DFT results

[HISS] Co2BiO6 (P-31m): magnetic moment = 0.11 μB/atom
[HSE06] WCo (R-3m, #166), (10-10) facet, thickness t = 3.9 Å: magnetic moment = 0.87 μB/atom
[HSE06] FeGeOSe (Pca21), sheet, 2 layers (remark: not the ground state): magnetic moment = 1.00 μB/atom
[HSE06+D3(BJ)] 1T-VS2 (P-3m1, #164): magnetic moment = 0.33 μB/atom
[r2SCAN] TaMnPt2 (I4/mmm), (100) surface, 3.9 Å film: magnetic moment = 1.12 μB/atom
[LDA] MnRh2Ga (Fm-3m), (110) surface, 10.6 Å film: magnetic moment = 1.03 μB/atom
[MS-B86bl] NbCrTe5 (P21/m): magnetic moment = 0.41 μB/atom
[MGGAC] Al2V2O7 (C2/c, #15), (001) facet, thickness t = 9.7 Å: magnetic moment = 0.18 μB/atom
[r2SCAN+SOC] VSiSb (P4/nmm, #129), (100) facet, thickness t = 3.5 Å: magnetic moment = 0.66 μB/atom
[LDA] NaRhF6 (Fm-3m, #225): magnetic moment = 0.25 μB/atom
[PBEsol] Mn5Ge, (100)-oriented slab, thickness ≈ 7 Å, Fe substituted for the outermost Mn (remark: doubtful): magnetic moment = 1.10 μB/atom
[HSEsol] RbCuMnTeS (C2221, #20) (remark: not the ground state): magnetic moment = 1.00 μB/atom
[AM05] CrCl3, ultrathin sheet: magnetic moment = 0.75 μB/atom
[MS0] MnReFe4Al6 (C2/m, #12): magnetic moment = 0.41 μB/atom
[HSE06] Zr2VTe4 (C2/m), (110) surface, 11.2 Å film: magnetic moment = 0.34 μB/atom
[r2SCAN] IrNiO4, (001)-oriented slab, thickness t ≈ 10 Å (ordered-cell indices): magnetic moment = 0.16 μB/atom
[PBEsol] ScCr2Ga4 (I4/mmm, #139), (101) facet, thickness t = 7.8 Å (remark: doubtful): magnetic moment = 0.01 μB/atom
[r2SCAN] β-Co, (111) facet, thickness t = 10.0 Å: magnetic moment = 1.84 μB/atom
[MS0] U2Co2Sn (P4/mbm) (remark: doubtful): magnetic moment = 0.29 μB/atom
[PBEsol] HfRhAs, (10-10)-oriented slab, around 11 Å in thickness, indices relative to the ordered structure's axes, outermost Hf exchanged for Cr: magnetic moment = 0.35 μB/atom
[WC] Co4NiCu2 (R3m, #160), (11-20) facet, thickness t = 4.9 Å: magnetic moment = 1.10 μB/atom
[LDA] ScFe4As2 (P42/mnm, #136), (100) facet, thickness t = 10.4 Å: magnetic moment = 0.97 μB/atom
[r2SCAN] FeAu4, (101)-oriented slab, thickness ≈ 8 Å, indexed as {551} in the underlying cubic cell, Ag substituted for the outermost Au: magnetic moment = 0.64 μB/atom
[PBEsol] U2N2Te (I4/mmm): magnetic moment = 0.80 μB/atom
[HSE03] WCrO4 (Cmmm, #65), (010) facet, thickness t = 6.7 Å (remark: not the ground state): magnetic moment = 0.67 μB/atom
[HSE06] AmOCl (P4/nmm, #129): magnetic moment = 2.00 μB/atom
[HSE06] FeCoPt2O6 (Cmmm): magnetic moment = 0.50 μB/atom
[r2SCAN+rVV10] MgMnF4 (C2/c, #15), (001) facet, thickness t = 3.6 Å: magnetic moment = 0.83 μB/atom
[LDA] CoCrAs2 (Pmn21, #31), (100) facet, thickness t = 5.2 Å: magnetic moment = 0.69 μB/atom
[r2SCAN] Mn3Fe2Co2 (R3m), (11-20) surface, 3.6 Å film: magnetic moment = 2.94 μB/atom
[r2SCAN] Co2Pd2Ni5 (C2/m): magnetic moment = 0.92 μB/atom
[LDA] CsUAuSe3 (Cmcm, #63), (110) facet, thickness t = 12.0 Å: magnetic moment = 0.33 μB/atom